Compound; Symmetry; System; Theory; Remark; Result
β-silicon nitride; No. 176; Hf–C defect pair (HfSi–CSi); r²SCAN; "some electrons of C_Si–Hf_Si(-4) may be the host's own; C_Si–Hf_Si(-4) may not be converged; some electrons of Hf_Si(-2) may be the host's own"; pair binding energy (> 0 is attractive) for (C(Si)-Hf(Si))′′′′ formed from C(Si)′′ + Hf(Si)′′ 1.60 eV
Zr2N2Se; No. 194; N vacancy defect (VN); r²SCAN with HSE06 band edges; further charges may be stable; emission FWHM at 300 K for electron capture in charge state +2 0.34 eV
TlTaS3; No. 62; Ta vacancy defect (VTa), Δμ at the growth limit of lowest defect ΔH_f; r²SCAN with HSE06 band edges; further charges may be stable; formation energy (E_F = E_g/2) 1.13 eV
ordered CdGe0.5Si0.5P2; No. 82; antisite Ge on the Si sublattice (GeSi), Δμ at the growth limit of lowest defect ΔH_f; r²SCAN with HSE06 band edges; -; "defect formation energy at the valence band maximum (q = +2) 1.02 eV; defect formation energy at the valence band maximum (q = +1) 0.42 eV; defect formation energy at the valence band maximum (q = 0) 0.04 eV; defect formation energy at the valence band maximum (q = -2) 5.06 eV"
MgMo3S4; No. 2; Mo vacancy defect (VMo), Wyckoff position 2i (0.46, 0.1, 0.77); r²SCAN with HSE06 band edges; further charges may be stable; "number of unpaired electrons in the 0 charge state 0.00; number of unpaired electrons in the -1 charge state 1; number of unpaired electrons in the -3 charge state 1"
LiCdI3; C2/m; -; r²SCAN+rVV10; -; enthalpy of formation -0.93 eV per atom
Zn3GaAlSe6; R3; Se vacancy, site 3a at 0 0 0.29; DD-RSH-CAM; further charges may be stable; "(2+/0) level relative to the valence band maximum 1.70 eV; (2+/0) level's depth below the conduction band minimum 1.43 eV; (0/2-) level relative to the valence band maximum 2.63 eV; (0/2-) level's depth below the conduction band minimum 0.49 eV"
praseodymium indate perovskite; -; O interstitial (O(i)); r²SCAN with HSE06 band edges; -; photoluminescence linewidth at 300 K for recombination of a valence-band hole with the defect in charge state -2 0.62 eV